A Zn atom (bonded to 4 O; 3.32 Å from the defect) at an O vacancy holding one H (charge -1; as H on metal; the missing O was bonded to 4 Zn; nearest metals Zn at 1.7 Å, Zn at 1.7 Å, Zn at 1.9 Å, Zn at 2.3 Å and Zn at 3.2 Å) in amorphous indium-zinc oxide (1:2 In:Zn) was studied in LAK on r2SCAN geometries (remark: such values missed their lab check; a learned potential made the glass; it may ionize in a larger cell; metals trap two of the electrons, and in HSE06 such forms are almost never as stable as charge +1; the sign means little, as η is near 1), where its quadrupole coupling C_Q of ⁶⁷Zn equals -27.2 MHz. A Zn atom (bonded to 4 O; 3.55 Å from the defect) at an O vacancy holding one H (charge +1; as H on metal; the missing O was bonded to 4 Zn; nearest metals Zn at 1.6 Å, Zn at 2.0 Å, Zn at 2.1 Å, Zn at 2.9 Å and Zn at 3.5 Å) in amorphous gallium-zinc oxide (1:5 Ga:Zn) was studied in HSE06 on r2SCAN geometries (remark: such values missed their lab check; a learned potential made the glass), where its quadrupole coupling C_Q of ⁶⁷Zn equals -11.3 MHz. A Zn atom (bonded to 4 O; 2.98 Å from the defect) (the higher in coupling of 2 such) at interstitial H (charge -1; as H on metal; nearest metals In at 1.8 Å, Zn at 1.9 Å, Zn at 2.5 Å, Zn at 3.0 Å and Zn at 3.0 Å) in amorphous In-Ga-Zn oxide (In:Ga:Zn = 1:3:6) was studied in HSE06 on r2SCAN geometries (remark: such values missed their lab check; a learned potential made the glass; usually not the lowest form at this charge), where its quadrupole coupling C_Q of ⁶⁷Zn equals 11.9 MHz. A Zn atom (neighbours O at 1.92, 2.01 and 2.02 Å; H at 1.60 Å; nearest metal Zn at 2.80 Å; 1.6 Å from the defect) at interstitial H (charge -1; as H on metal; nearest metals Zn at 1.6 Å, Zn at 1.7 Å, Ga at 2.7 Å, Zn at 3.0 Å and Ga at 3.5 Å) in amorphous Ga-Zn oxide (Ga:Zn = 1:2) was studied in LAK on r2SCAN geometries (remark: such values missed their lab check; a learned potential made the glass; usually not the lowest form at this charge; includes a lasting rearrangement of the glass), where its quadrupole coupling C_Q of ⁶⁷Zn equals -17.8 MHz and its field-gradient asymmetry η equals 0.30. Within HSE06 on r2SCAN geometries, a Zn atom (bonded to 4 O; 3.77 Å from the defect) at interstitial H (charge -1; as H on metal; nearest metals Zn at 1.6 Å, Zn at 1.6 Å, Zn at 2.6 Å, Zn at 2.7 Å and Zn at 2.9 Å) in amorphous indium-zinc oxide (1:5 In:Zn) (remark: such values missed their lab check; a learned potential made the glass; the structure isn't a minimum in HSE06; usually not the lowest form at this charge; includes a lasting rearrangement of the glass) is found to have a quadrupole coupling C_Q of ⁶⁷Zn of 34.9 MHz. Within HSE06 on r2SCAN geometries, a Zn atom (neighbours O at 1.97, 1.98 and 2.00 Å; H at 1.61 Å; nearest metal Zn at 2.82 Å; 1.61 Å from the defect) at an O vacancy holding one H (charge +1; as H on metal; the missing O was bonded to 1 In and 3 Zn; nearest metals Zn at 1.7 Å, Zn at 2.2 Å, In at 2.2 Å, Zn at 2.5 Å and Zn at 3.2 Å) in amorphous indium-zinc oxide (1:3 In:Zn) (remark: such values missed their lab check; a learned potential made the glass) is found to have a quadrupole coupling C_Q of ⁶⁷Zn of 21.0 MHz and a field-gradient asymmetry η of 0.55.